Calculated properties

pristine iridium (111) substrate, surface Ir atom (bonded to H and 9 Ir; 0.1 Å above the adsorbate-free surface's top heavy atom) beside the adsorbed product of the step Pt(MeCp)Me3 → C9H15Pt* + H* (Pt(MeCp)Me3 dissociates at a C-H bond of the ring's methyl), 0.98 nm⁻² coverage / r2SCAN ΔSCF on r2SCAN+rVV10 geometries (remark: its lab check passed, but had no case like this; the product may have lower forms) / core-level Ir 4f7/2 binding energy (from the Fermi level, calibrated to one measured line) 60.58 eV / core-level Ir 4f7/2 binding-energy shift (relative to the substrate's own line) -0.23 eV / initial-state part of the Ir 4f7/2 shift (relative to the substrate's own line) -0.40 eV / final-state (screening) part of the Ir 4f7/2 shift (relative to the substrate's own line) 0.17 eV